Within PBE0-D3(BJ)//ωB97X-D3(BJ), the gas-phase ion-pair formation e⁻ + HfCl3(OSiMe3) → HfCl3⁻ + OSiMe3⁺ (rearranged) + e⁻ (remark: not checked against measurements) is found to have an Eth (thermochemical, 0 K) of 10.88 eV. a rearranged form of fluorinated wurtzite ZnO(10-10), with F, after adsorbing 0.7 HF per nm² (1.34 nm² cell) was studied in HSE06//r2SCAN+rVV10 (remark: a rebuilt layer, which a real surface needn't reach), where its valence-band maximum (VBM) of the upper half-slab on the absolute vacuum scale equals -8.22 eV and its local LUMO energy in the slab's upper half (vacuum level as zero) equals -5.00 eV. Within HSE06+D3(BJ)//r2SCAN+rVV10, a cluster of 2 Cu atoms on a WSe2 monolayer (minimum-energy configuration found, non-reacted with the surface) (remark: the same calculation in r2SCAN+rVV10 missed its lab check) is found to have an average adatom–adatom binding energy per atom of the cluster, isolated-adatom reference (positive = attractive) of 0.54 eV, an energy required to detach a single atom from the cluster onto the bare surface as an isolated adatom of 1.07 eV and an E_bind per atom, free-atom reference (positive = stable) of 1.59 eV. Within RPBE//r2SCAN+rVV10, the (101) face of low cristobalite (SiO2), starting from 4.9 F nm⁻², following replacement of 3.7 O nm⁻² at a ratio of 2 F per O (1.63 nm^2 surface supercell) is found to have a ΔE_vac vs. the unmodified surface (referenced to the potential deep in the slab) of 0.12 eV. Within RPBE//rev-vdW-DF2, cyclo[CCHCHCHCH]_ads → cyclo[CCCHCHCH]_ads + H_ads at the rhodium (211) surface (remark: not checked against measurements) is found to have a ΔEr (each adsorbed species calculated separately) of 0.31 eV. An O atom (bonded to 3 In and 1 Ga at 1.88 to 2.58 Å) in amorphous mixed oxide of indium, gallium and zinc in the atomic proportions 4:1:1 (quenched structure 3, no defects) was studied in DFT-r2SCAN (remark: such values missed their lab check; a learned potential made the glass), where its C_Q (e²qQ/h) of ¹⁷O equals -3.59 MHz and its EFG asymmetry parameter η equals 0.38. an adlayer of Me-amd on Si-terminated MnP-type RhSi(011) (axes b < a < c) (1.58 nm² cell, Me-amd: N,N'-dimethylacetamidinate) was studied in r2SCAN+rVV10//rev-vdW-DF2 (remark: not checked against measurements), where its average formation energy per adsorbate at a coverage of 0.6 nm⁻², relative to gas-phase CH4, NH3 and H2 equals 3.03 eV, its average formation energy per adsorbate at a coverage of 1.3 nm⁻², relative to gas-phase CH4, NH3 and H2 equals 3.13 eV, its average formation energy per adsorbate at a coverage of 1.9 nm⁻², relative to gas-phase CH4, NH3 and H2 equals 3.20 eV, its average formation energy per adsorbate at a coverage of 2.5 nm⁻², relative to gas-phase CH4, NH3 and H2 equals 3.28 eV, its average formation energy per adsorbate at a coverage of 3.2 nm⁻², relative to gas-phase CH4, NH3 and H2 equals 3.43 eV and its average formation energy per adsorbate at a coverage of 3.8 nm⁻², relative to gas-phase CH4, NH3 and H2 equals 3.68 eV. Within CCSD(T)//ωB97X-D3(BJ), SbCl2⁻ formation by electron attachment to gas-phase SbHCl2 with loss of a neutral hydrogen atom (remark: not checked against measurements; a ground state's spin is unsure) is found to have an Eth (thermochemical, 0 K) of 0.72 eV. Within detailed balance with unit sticking on RPBE//rev-vdW-DF2, CH2NH adspecies on the Si termination of tetragonal WSi2(112) (remark: the same calculation in rev-vdW-DF2 missed its lab check on binding energies) is found to have a log₁₀ of the desorption rate coefficient in s⁻¹ at 200 °C of 5.6, a log₁₀ of the desorption rate coefficient in s⁻¹ at 300 °C of 7.6 and a log₁₀ of the desorption rate coefficient in s⁻¹ at 400 °C of 9.1. The reaction O-H* + InCl3 → O-InCl2* + HCl (first ligand exchange) on hydroxylated rutile SnO2(110), with 4.7 terminal OH and 4.7 bridging OH per nm² (1.29 nm² cell) was studied in ωB97M-V//r2SCAN+rVV10 (remark: r2SCAN+rVV10 missed its lab check on barriers; other bonds change too; sensitive to the slab's thickness), where its Ea from the adsorbed state equals 1.21 eV, its transition state energy with respect to the isolated reactants equals -0.65 eV, its reverse barrier from the adsorbed products equals 0.23 eV and its overall activation energy, largest rise from any state to a later one, with desorption included equals 1.23 eV. Within ωB97M-V/SMD//B3LYP-D4, the intermediate in the aqueous cleavage of the Si-O bond of Si(OH)3-OAs(OH)2 (a cluster model of arsenic-doped oxide) by HF (3 further explicit waters, etchant at 1 mol/L, associative path; at this point: adduct) is found to have a WBI of the Si–O bond to the leaving group of 0.66, an IAO-derived charge of the silicon center of 1.89 e, a partial charge on the leaving oxygen from intrinsic atomic orbital analysis of -0.95 e and a WBI(Si–F, new bond) of 0.48. an O vacancy near the interface of amorphous HfO2 on amorphous In2O3 (5.4 Å into the amorphous HfO2 from interface 1, total charge +1, reaction: H in the O vacancy → the vacancy + H on a nearby anion) was studied in HSE06 + transition-state theory with a kT/h prefactor (remark: one path at one site in one model; an end point may not be fully relaxed; not checked against measurements), where its log₁₀ of the forward reaction rate (s⁻¹) including zero-point energy at 125 °C equals -16.2 and its log₁₀ of the forward reaction rate (s⁻¹) including zero-point energy at 400 °C equals -4.1. A Co atom (bonded to 7 C) of intact adsorbed CoCp(CO)2 on O-covered Mo(110) (0.50 ML, threefold sites, 2×1) (adsorption density 0.89 nm⁻²) was studied in PBEsol ΔSCF on r2SCAN+rVV10 geometries (remark: its lab check passed, but had no case like this; its calibration, in a metal, may not carry over; less sure for a transition metal in a compound), where its binding energy Eb of the cobalt 2p3/2 level with respect to the Fermi energy after calibration to one experimental line equals 779.24 eV. an O vacancy near the interface of amorphous ZrO2 on amorphous Al2O3 (0.1 Å into the amorphous Al2O3 from interface 1, at a site bonded to 1 Al + 2 Zr, Fermi level at the VBM of amorphous ZrO2, against O2 molecules) was studied in HISS (remark: one site in one model; not checked against measurements), where its formation energy of the defect with charge q = -1 equals 11.98 eV and its formation energy of the defect with charge q = -2 equals 17.80 eV. Within ωB97X-D3(BJ), gaseous FeO (name: iron monoxide) is found to have a Fe-O internuclear distance of 1.597 Å. A C atom (in C5HF6O2, which has no bond to the surface; bonded to H and 2 C) of reacted hexafluoroacetylacetone (enol) (split into C5HF6O2 (with no bond to the surface) and H (on N)) on AlN(0001) with 0.75 ML NH2 and 0.25 ML NH3 together capping every top Al atom (adsorption density 1.00 nm⁻²) was studied in HSE06 ΔSCF on r2SCAN+rVV10 geometries (remark: not checked against measurements; the slab has an unscreened polarization field; other products may be lower), where its C 1s CLS (ref. C bonded to H and 2 C in Hhfac gas) equals -3.73 eV. gaseous Cr (name: chromium atom) was studied in ωB97M-V//ωB97X-D3(BJ) (remark: not checked against measurements), where its adiabatic ionization potential equals 6.77 eV. SiHOCH(CH3)2(ads) on TiSi2(021) (C49 structure, Si termination, a < c < b) was studied in r2SCAN+rVV10//rev-vdW-DF2 (remark: the same calculation in rev-vdW-DF2 missed its lab check; the surface itself rearranges), where its energy of formation from CH4(g), H2O(g), SiH4(g) and H2(g) equals 0.86 eV. gaseous ZrO (name: zirconium monoxide) was studied in ωB97X-D3(BJ) (remark: a ground state's spin is unsure), where its zero-point energy correction equals 0.063 eV and its ωe equals 1022 cm-1. the Σ51 (551)[1-10] symmetric tilt grain boundary in diamond-cubic Si was studied in DFT-PBEsol (remark: from thin grains and few k-points, so it can be tenths of an eV off), where its highest occupied state energy referenced to the bulk valence-band maximum equals -0.03 eV and its E_LUL − E_CBM,bulk equals -0.11 eV. Within scalar-relativistic CCSD(T), a pair of neutral Li and Zr atoms in vacuum (lowest-lying state found, measured from the free-atom dissociation limit) (remark: not checked against measurements) is found to have an interaction energy at a separation of 0.1 Å of 8293.3 eV, an interaction energy at a separation of 0.125 Å of 5736.3 eV, an interaction energy at a separation of 0.15 Å of 4149.9 eV, an interaction energy at a separation of 0.2 Å of 2406.4 eV, an interaction energy at a separation of 0.25 Å of 1554.1 eV and an interaction energy at a separation of 0.3 Å of 1077.0 eV. The complex formed by the fluorine interstitial and oxygen-site carbon in monoclinic hafnium dioxide (charge 0, spin 1/2, on the O site with 3 Hf at a mean 2.08 Å, about C1 symmetry, nucleus: C with 1 O at 1.44 Å and 3 Hf at 2.21 to 2.53 Å, part of the defect and with the most spin) was studied in DFT-HSE06 (remark: a lower, rearranged state exists), where its ¹³C Fermi contact term a equals 65.0 MHz, its ¹³C anisotropic hyperfine parameter b (A∥ = a + 2b) equals 63.4 MHz, its ∫(ρ↑ − ρ↓) dV over the atom's Voronoi cell equals 0.681 electrons, its s-projected spin magnetization within the atom's PAW sphere equals 0.021 electrons and its p-projected spin magnetization within the atom's PAW sphere equals 0.339 electrons. surface-bound SiH3OCH3 on silicon-terminated NbSi2(10-12) was studied in rev-vdW-DF2 (remark: this method missed its lab check on binding energies; some starts fell apart, so it may be short-lived), where its harmonic-oscillator adsorption free energy at 10 Pa, 200 °C equals 0.18 eV, its harmonic-oscillator adsorption free energy at 10 Pa, 300 °C equals 0.47 eV and its harmonic-oscillator adsorption free energy at 10 Pa, 400 °C equals 0.75 eV. An O atom (bonded to 2 In and 1 Zn; to 3 In and 1 Zn without the defect; 2.68 Å from the defect) at an O vacancy (charge 0; the missing O was bonded to 4 In; nearest metals In at 2.0 Å, In at 2.1 Å, In at 2.5 Å, In at 2.5 Å and Ga at 3.5 Å) in InGaZnO4 (amorphous, low density, 5.53 g/cm³) was studied in LAK on r2SCAN geometries (remark: such values missed their lab check; a learned potential made the glass), where its C_Q (e²qQ/h) of ¹⁷O equals 4.35 MHz.